Calculated properties

HfAs2 (hafnium diarsenide) (space group Pnma, no. 62), (210)-oriented surface; r²SCAN (remark: on (210), N next to Hf, H to As and Hf); r²SCAN barrier height ΔE‡ for dissociating adsorbed NH3 1.09 eV; DFT-r2SCAN transition-state energy for bond cleavage in NH3 -0.32 eV
Ba2MgH2Se2 (space group I4/mmm), K on Ba's site; r2SCAN, against HSE06's band edges; donor ionization energy 1.64 eV; acceptor level above the VBM 1.46 eV; deepest defect level measured from the nearest band edge 1.46 eV
Ta12Sn6N5 (space group C2/m), no spin; r²SCAN; mean atomic volume 16.7 Å³/atom
Nb2OsAl3 (space group P63/mmc, no. 194); r²SCAN; G-modulus 105 GPa; tensile modulus 266 GPa
zircon-type yttrium orthovanadate; r2SCAN+U; mass density 4.24 g cm⁻³; formation energy ΔEcp relative to the most competing phases -194 meV per atom [measured: density 4.23 g/cm³ (single crystal, 300 K)]
In4As3Te (space group I-42m, no. 121); r2SCAN+rVV10; mean atomic volume 31.1 Å³/atom
Lu3AsSe3 (space group I4132, no. 214); r²SCAN; net magnetic moment μ 0.00 Bohr magnetons per atom
NaAg2AlF6 (space group P21/c, no. 14); r2SCAN+rVV10; mean atomic volume 12.1 Å³/atom